Task: estimate the r²SCAN+rVV10 with HSE06 band edges result for a substitutional Zn impurity at the Ge site (Zn_Ge) in triclinic Ge4Se3S in P-1 (an ordered alloy, on the 2i site with 1 S + 2 Se neighbours at a mean 2.53 Å, in the growth that favours it most, with chemical potentials relative to the elements of -1.35 eV for Zn and 0 eV for Ge) (remark: not checked against measurements).
Answer: E_f(q = 0, EF = E_VBM) 0.92 eV, E_f(q = -1, EF = E_VBM) 2.50 eV, E_f(q = -2, EF = E_VBM) 3.27 eV and formation energy for EF in the middle of the band gap 0.92 eV

Q: What does r²SCAN with HSE06 band edges give for Pt on Ta's site in Aurivillius-phase SrBi2Ta2O9 in Cmc21 (in the growth that favours it most, with chemical potentials relative to the elements of -0.04 eV for Pt and -8.86 eV for Ta) (remark: an unsure finite-size correction; not checked against measurements)?
A: The E_f(q = +5, EF = E_VBM) is -1.93 eV.

Task: estimate the r²SCAN+rVV10 with HSE06 band edges result for a substitutional C impurity at the Se site (C_Se) in orthorhombic diantimony triselenide (on the 4c site with 3 Sb neighbours at a mean 2.87 Å, in the growth that favours it most, with chemical potentials relative to the elements of 0 eV for C and -0.48 eV for Se) (remark: not checked against measurements).
Answer: E_f(q = -2, EF = E_VBM) 5.08 eV and formation energy for EF in the middle of the band gap 3.67 eV

Q: What does r²SCAN with HSE06 band edges give for a substitutional Mn impurity at the Ge site (Mn_Ge) in rutile germanium(IV) oxide (in the growth that favours it most, with chemical potentials relative to the elements of -4 eV for Mn and -3.25 eV for Ge) (remark: a lower state may be missing; not checked against measurements)?
A: The E_f(q = +1, EF = E_VBM) is 0.99 eV.

Task: estimate the HSE result for a Cr interstitial (Cr_i) in B-diniobium pentoxide in C2/c (with the pure elements as reservoirs) (remark: a lower state may be missing; a hybrid suits this metal reservoir poorly; not checked against measurements).
Answer: E_f(q = +1, EF = E_VBM) -3.72 eV and E_f(q = 0, EF = E_VBM) 0.34 eV

Task: estimate the r²SCAN+rVV10 with HSE06 band edges result for a substitutional Gd impurity at the Mo site (Gd_Mo) in 2H-molybdenum(IV) selenide in P6_3/mmc (with chemical potentials relative to the elements of 0 eV for Gd and 0 eV for Mo) (remark: the guest's 4f shell is frozen; not checked against measurements).
Answer: E_f(q = +1, EF = E_VBM) 0.45 eV, E_f(q = 0, EF = E_VBM) 0.33 eV, E_f(q = -1, EF = E_VBM) 0.67 eV, E_f(q = -2, EF = E_VBM) 1.42 eV, E_f(q = -3, EF = E_VBM) 2.67 eV and formation energy for EF in the middle of the band gap -0.03 eV

Q: What does r²SCAN with HSE06 band edges + a polaron self-interaction correction give for a substitutional Ga impurity at the Dy site (Ga_Dy) in C-type dysprosium sesquioxide (on the 8a site with 6 O neighbours at a mean 2.28 Å, in the growth that favours it most, with chemical potentials relative to the elements of -3.89 eV for Ga and -7.83 eV for Dy) (remark: the guest's 4f shell is frozen; not checked against measurements)?
A: The E_f(q = +1, EF = E_VBM) is 0.75 eV.

Task: estimate the r²SCAN+rVV10 with HSE06 band edges result for a substitutional Rh impurity at the Al site (Rh_Al) in tetragonal GaAlSb2 in P-4m2 (an ordered alloy, in the growth that favours it most, with chemical potentials relative to the elements of -1.83 eV for Rh and -0.48 eV for Al) (remark: a lower state may be missing; not checked against measurements).
Answer: E_f(q = +1, EF = E_VBM) 2.62 eV, E_f(q = 0, EF = E_VBM) 3.03 eV and formation energy for EF in the middle of the band gap 3.03 eV